Computed values

DFT-PBE run on Co2Ni2AsP3 [Pmm2] finished: calculated E_gap = 0.0 eV
HSE06@PBE run on Ge2CSi3N8 [Pm] finished: calculated E_gap = 3.1 eV
BLYP run on Na3Li3Sb2 [P3m1] finished: calculated E_gap = 1.1 eV
DFT-HSE06 run on PbCdI4 [P2/m], sheet, 1 layer finished: calculated E_gap = 3.2 eV
HSE06@PBE run on Ca2SbCl [P3m1], (11-20) surface plane, 9.2-Å-thick slab finished: calculated E_gap = 1.9 eV
DFT-PBE run on AlGaSb2 [P-4m2] finished: calculated E_gap = 0.3 eV
HSE06@PBE run on Sn4Se5S3 [Cm], freestanding sheet, 1-layer finished: calculated E_gap = 1.5 eV
HSE03 run on Ba2SrPbF4Cl2I2 [Pm] finished: calculated E_gap = 4.7 eV
r2SCAN+D3(BJ) run on antifluorite Be2B [Fm-3m] finished: calculated E_gap = 0.0 eV
LAK run on CaBr2, (001) surface slab, slab thickness of about 11 Å finished: calculated E_gap = 4.7 eV
DFT-PBEsol run on pyrite PdSe2, (010) surface plane, 12.7-Å-thick slab finished: calculated E_gap = 0.0 eV [observed: bulk PdSe2 (Pbca): band gap 0.4 eV (thermal gap)]
DFT (LDA) run on Sn2CGe [R3m], (11-20) surface plane, 7.8-Å-thick slab (remark: doubtful: the gap is so narrow that the bands may be crossed or inverted) finished: calculated E_gap = 0.1 eV